| Crystal | System | Functional | Remark | Core-level Hf 4f7/2 binding-energy shift (relative to the substrate's own line) [eV] |
|---|---|---|---|---|
| hydroxylated monoclinic HfO2(-111) surface (2.3 terminal OH/nm², 2.3 bridging OH/nm²) | surface Hf atom (bonded to 6 O, and to N of the adsorbate; 1.5 Å below the adsorbate-free surface's top heavy atom) beside intact adsorbed trimethyl(pyrrolidino)silane, coverage 0.76 per nm² | PBEsol ΔSCF on r2SCAN+rVV10 geometries | its lab check passed, but had no case like this; less sure for a transition metal in a compound | 0.19 |